First-principles data

[rev-vdW-DF2] the reaction Mo(C2H5)F4* + H* → MoF4* + C2H6* on Mo(110): Mo–C distance in the transition state, breaking bond = 2.29 angstrom, C-H bond length in the transition state (forming bond) = 1.47 angstrom, magnitude of the imaginary frequency at the transition state in the rigid-slab approximation = 876 1/cm, net Bader charge of the adsorbate at the transition state = -1.50 e, zero-point energy correction to the forward activation energy = 0.04 eV
[rev-vdW-DF2] the reaction Mo(NH2)(CO)* → Mo(NH2)* + CO* on Mo/N-terminated β-Mo2N(001): Mo–C distance in the transition state, breaking bond = 3.54 angstrom, magnitude of the imaginary frequency at the transition state in the rigid-slab approximation = 61 1/cm, net Bader charge of the adsorbate at the transition state = -0.71 e, zero-point energy correction to the forward activation energy = -0.01 eV